Calculated properties

When GaVO3 (Cmcm) (at 300 K) is calculated with r²SCAN+U, the median free path (heat carriers) is 35 nm, the median speed (heat carriers) is 4.0 km/s and the median lifetime (heat carriers) is 7.9 ps.

When Al3 Ni1 (No. 62) (at T = 300 K) is calculated with DFT (r2SCAN), the median free path (heat carriers) is 28 nm, the median speed (heat carriers) is 3.9 km/s and the median lifetime (heat carriers) is 7.0 ps.

When O6 Sn5 (No. 14) (at T = 300 K) is calculated with r²SCAN+rVV10, the median free path (heat carriers) is 44 nm, the median speed (heat carriers) is 1.9 km/s and the median lifetime (heat carriers) is 20 ps.

We ran DFT (r2SCAN) on Ca4PtO6 (R-3c) (at 600 K) and found that its median free path (heat carriers) is 6.4 nm, its median speed (heat carriers) is 3.1 km/s and its median lifetime (heat carriers) is 1.7 ps.

When Co1 Mn1 O6 W1 (No. 163) (at T = 300 K) is calculated with r²SCAN+U, the median free path (heat carriers) is 59 nm, the median speed (heat carriers) is 3.0 km/s and the median lifetime (heat carriers) is 14 ps.

When B1 Ni1 Se3 (No. 12) (at T = 300 K) is calculated with r²SCAN+rVV10, the median free path (heat carriers) is 200 nm, the median speed (heat carriers) is 3.1 km/s and the median lifetime (heat carriers) is 52 ps.

When chalcopyrite ZnSnP₂ (at T = 300 K) is calculated with DFT (r2SCAN), the median free path (heat carriers) is 420 nm, the median speed (heat carriers) is 2.7 km/s and the median lifetime (heat carriers) is 150 ps.

When Tl2Cu2NpS4 (C2/m) (at 300 K) is calculated with DFT (r2SCAN), the median free path (heat carriers) is 4.3 nm, the median speed (heat carriers) is 1.3 km/s and the median lifetime (heat carriers) is 4.6 ps.

We ran r²SCAN+rVV10 on Ag1 Ge1 In1 Se4 (No. 82) (at T = 300 K) and found that its median free path (heat carriers) is 49 nm, its median speed (heat carriers) is 1.4 km/s and its median lifetime (heat carriers) is 28 ps.

When conichalcite CaCu(AsO₄)(OH) (at T = 600 K) is calculated with DFT (r2SCAN), the median free path (heat carriers) is 8.9 nm, the median speed (heat carriers) is 3.0 km/s and the median lifetime (heat carriers) is 2.9 ps.

We ran DFT (r2SCAN) on TiAl3-type Pd₃In (No. 139) (at T = 300 K) and found that its median free path (heat carriers) is 6.6 nm, its median speed (heat carriers) is 2.1 km/s and its median lifetime (heat carriers) is 2.8 ps.

When F1 Fe1 O1 (No. 62) (at T = 300 K) is calculated with r²SCAN+U, the median free path (heat carriers) is 19 nm, the median speed (heat carriers) is 3.1 km/s and the median lifetime (heat carriers) is 6.1 ps.

We ran DFT (r2SCAN) on Mg1 Nd2 O6 Sn1 (No. 14) (at T = 300 K) and found that its median free path (heat carriers) is 66 nm, its median speed (heat carriers) is 3.1 km/s and its median lifetime (heat carriers) is 18 ps.

When ordered CaSe₀.₂₅S₀.₇₅ (No. 13) (at T = 600 K) is calculated with DFT (r2SCAN), the median free path (heat carriers) is 28 nm, the median speed (heat carriers) is 3.1 km/s and the median lifetime (heat carriers) is 8.3 ps.

We ran DFT (r2SCAN) on Bi1 Ca1 O3 (No. 146) (at T = 300 K) and found that its median free path (heat carriers) is 51 nm, its median speed (heat carriers) is 2.4 km/s and its median lifetime (heat carriers) is 18 ps.

When CaY4S7 (Cm) (at 300 K) is calculated with DFT (r2SCAN), the median free path (heat carriers) is 6.7 nm, the median speed (heat carriers) is 2.5 km/s and the median lifetime (heat carriers) is 2.5 ps.